Calculations on Al-site Bi (site 3 of 3) in WAl5 [P6322] (1 out of 30) with r2SCAN+SOC yield a mean density of states in a window of roughly ±0.4 eV centred on EF of 0.223 states/eV per atom.
Calculations on a neutral Nb-on-Ni antisite in NbNi2Si2 [I4/mmm] (25-atom cell) with v2-sregTM yield a mean density of states in a window of roughly ±0.4 eV centred on EF of 0.492 states/eV per atom.
With GAM, we obtain for Sr3Pt4Al4 [I-42m] a mean density of states in a window of roughly ±0.4 eV centred on EF of 0.438 states/eV per atom.
Calculations on Ir4CuGa3 [Fmmm] with HSE06 yield a mean density of states in a window of roughly ±0.4 eV centred on EF of 0.219 states/eV per atom.
Calculations on neutral vanadium on the tungsten site in tetragonal Cr2 V1 W1 [No. 123] (32-atom simulation cell) with r2SCAN+SOC yield a mean density of states in a window of roughly ±0.4 eV centred on EF of 0.633 states/eV per atom.
Calculations on tetragonal ordered Ba₀.₅Sr₀.₅FeO₃ [No. 123] with PBEsol+SOC yield a mean density of states in a window of roughly ±0.4 eV centred on EF of 0.263 states/eV per atom, a maximum atom-resolved spin moment of 2.906 Bohr magnetons and a largest absolute orbital contribution to an atom's magnetic moment of 0.027 Bohr magnetons.
With r²SCAN, we obtain for monoclinic ordered Al₀.₁₂₅In₀.₈₇₅P₀.₂₅Sb₀.₇₅ [No. 6] a mean density of states in a window of roughly ±0.4 eV centred on EF of 0.056 states/eV per atom and a mixing enthalpy with respect to R3m Al₄PSb₃ and R3m In₄PSb₃ of 17.38 meV atom⁻¹.
Calculations on triclinic Cu2 La1 Zn10 [No. 2] with r2SCAN+D3(BJ)-ATM yield a mean density of states in a window of roughly ±0.4 eV centred on EF of 0.317 states/eV per atom.
With PBEsol, we obtain for the point defect Ni(Cu)× (site 3 of 3) in orthorhombic Cu5 Ni1 Pt2 [No. 55] (32-atom simulation cell) a mean density of states in a window of roughly ±0.4 eV centred on EF of 0.896 states/eV per atom.
With AM05, we obtain for the point defect Sb(Co) (6-fold site) in cubic Co7 Ge6 Hf4 [No. 229] (substituted fraction x = 1/14) a mean density of states in a window of roughly ±0.4 eV centred on EF of 0.718 states/eV per atom.
Calculations on the point defect V(Co)× in tetragonal Al4 Co1 Fe2 [No. 139] (28-atom simulation cell) with N12 (remark: doubtful: the average over energy may be far from the value at the Fermi level itself, and can even change the other way) yield a mean density of states in a window of roughly ±0.4 eV centred on EF of 0.731 states/eV per atom.
Calculations on the point defect V(Mo)× (site 3 of 3) in orthorhombic Co1 Mo5 Ta6 [No. 71] (24-atom simulation cell) with LDA yield a mean density of states in a window of roughly ±0.4 eV centred on EF of 0.733 states/eV per atom.
With LDA, we obtain for monoclinic Ag3 Ba1 Sb2 [No. 12] a mean density of states in a window of roughly ±0.4 eV centred on EF of 0.245 states/eV per atom.
Calculations on Pt5TlP [P4/mmm] with optPBE-vdW yield a mean density of states in a window of roughly ±0.4 eV centred on EF of 0.265 states/eV per atom.
With optPBE-vdW, we obtain for the point defect P(Se) in cubic In3 Se4 [No. 215] (substituted fraction x = 1/16) a mean density of states in a window of roughly ±0.4 eV centred on EF of 0.286 states/eV per atom.
With r²SCAN, we obtain for a neutral Al vacancy (next to 1 N) in GaAl2N2As [P1] (24-atom cell) a mean density of states in a window of roughly ±0.4 eV centred on EF of 0.169 states/eV per atom.
Calculations on the point defect Zn(Al) in purple plague (AuAl₂) (substituted fraction x = 1/16) with SCAN yield a mean density of states in a window of roughly ±0.4 eV centred on EF of 0.294 states/eV per atom.
With r²SCAN, we obtain for the point defect Au(Fe) in Heusler FeCo₂Ga (substituted fraction x = 1/8) a mean density of states in a window of roughly ±0.4 eV centred on EF of 0.435 states/eV per atom, a spin polarization near EF of -19.68 % and a maximum atom-resolved spin moment of 2.925 Bohr magnetons.
With r²SCAN, we obtain for the point defect P(S) (site 2 of 2) in orthorhombic Al1 S3 Y4 [No. 65] (substituted fraction x = 1/12) a mean density of states in a window of roughly ±0.4 eV centred on EF of 0.319 states/eV per atom.
With LDA, we obtain for the point defect Vac(Pd)× in monoclinic Pd1 Si3 Ti3 V1 [No. 6] (32-atom simulation cell) a mean density of states in a window of roughly ±0.4 eV centred on EF of 0.837 states/eV per atom.
With r2SCAN+SOC, we obtain for the point defect Au(Ag) in tetragonal Ag1 Cu1 Ge1 Te4 Zn1 [No. 82] (substituted fraction x = 1/4) a mean density of states in a window of roughly ±0.4 eV centred on EF of 0.139 states/eV per atom.
Calculations on V substituting for Nb in NbCrN [P4/nmm] (12.5% V) with OFR2 yield a mean density of states in a window of roughly ±0.4 eV centred on EF of 0.410 states/eV per atom.
Calculations on the point defect N(C) in hexagonal C2 Mg1 Zr3 [No. 194] (substituted fraction x = 1/12) with HSEsol yield a mean density of states in a window of roughly ±0.4 eV centred on EF of 0.400 states/eV per atom.
With rVV10, we obtain for the point defect Se(Te) in tetragonal Hf3 Te2 [No. 139] (substituted fraction x = 1/10) a mean density of states in a window of roughly ±0.4 eV centred on EF of 0.635 states/eV per atom.